{"formula": "monoclinic SnSeS", "sg": "Pc, #7", "xc": "DFT-LDA", "harmonic mean of the directional hole effective masses [m₀]": 0.502}
{"formula": "orthorhombic Ca2SnS3O", "sg": "Pmc2_1, #26", "xc": "r2SCAN meta-GGA", "harmonic mean of the directional hole effective masses [m₀]": 0.775}
{"formula": "triclinic Zn4SiGe3O12", "sg": "P-1, #2", "xc": "DFT (PBEsol)", "harmonic mean of the directional hole effective masses [m₀]": 2.794, "G_H [GPa]": 114.5, "E_Hill [GPa]": 294.2, "highest zone-center phonon frequency of the computed cell [cm^-1]": 745.6, "ΔH_mix relative to ZnGeO3 (Pnma) and ZnSiO3 (Pnma) [meV atom⁻¹]": 5.066, "polycrystalline Poisson's ratio ν (Hill average)": 0.284}
{"formula": "rhombohedral YMn3AlGa3O12", "sg": "R-3, #148", "xc": "r2SCAN meta-GGA", "remark": "not the ground state", "harmonic mean of the directional hole effective masses [m₀]": 3.716, "G_H [GPa]": 117.4, "E_Hill [GPa]": 299.8, "maximum local spin moment [Bohr magnetons]": 3.466, "ΔH_mix relative to YMn3Al4O12 (Im-3) and YMn3Ga4O12 (Im-3) [meV atom⁻¹]": 2.731, "polycrystalline Poisson's ratio ν (Hill average)": 0.277}
{"formula": "monoclinic Sb2SSeI2", "sg": "Pm, #6", "case": "two-dimensional crystal, 1L", "xc": "PBEsol+D3(BJ)", "harmonic mean of the directional hole effective masses [m₀]": 0.967}
{"formula": "monoclinic Al3GaBP5", "sg": "Cm, #8", "xc": "r²SCAN+D3(BJ)", "harmonic mean of the directional hole effective masses [m₀]": 0.306}
{"formula": "monoclinic ZrPtSSe3", "sg": "Pm, #6", "xc": "r²SCAN+D3(BJ)", "harmonic mean of the directional hole effective masses [m₀]": 0.522}
{"formula": "monoclinic KRbSn2S2O", "sg": "C2/m, #12", "xc": "TASK", "harmonic mean of the directional hole effective masses [m₀]": 0.452}
{"formula": "CsYLuBr7", "sg": "Amm2", "xc": "r2SCAN meta-GGA", "remark": "doubtful", "harmonic mean of the directional hole effective masses [m₀]": 3.184}
{"formula": "monoclinic Al2Se5", "sg": "C2/m, #12", "case": "two-dimensional crystal, number of layers: 4", "xc": "r2SCAN meta-GGA", "harmonic mean of the directional hole effective masses [m₀]": 0.697}
{"formula": "Ba3ScAlBi4", "sg": "Cm", "xc": "r2SCAN meta-GGA", "harmonic mean of the directional hole effective masses [m₀]": 0.453, "ΔH_mix relative to Ba3Sc2Bi4 (C2/m) and Ba3Al2Bi4 (C2/m) [meV atom⁻¹]": -21.86}
{"formula": "tetragonal LaOAt", "sg": "P4/nmm, #129", "xc": "rev-vdW-DF2", "remark": "doubtful", "harmonic mean of the directional hole effective masses [m₀]": 0.540}
{"formula": "AlGa3Ge4Se4", "sg": "Pm", "xc": "PBEsol+D3(BJ)", "harmonic mean of the directional hole effective masses [m₀]": 0.148}
{"formula": "Cs3RbK2Sb2", "sg": "P3m1", "xc": "DFT-LDA", "remark": "doubtful: the gap is so narrow that the bands may be inverted", "harmonic mean of the directional hole effective masses [m₀]": 1.099}
{"formula": "orthorhombic InGaSe2", "sg": "Pmma, #51", "xc": "r²SCAN+D4", "harmonic mean of the directional hole effective masses [m₀]": 0.306}
{"formula": "monoclinic Cs4RuO4", "sg": "C2/m, #12", "xc": "r2SCAN meta-GGA", "remark": "doubtful", "harmonic mean of the directional hole effective masses [m₀]": 3.962}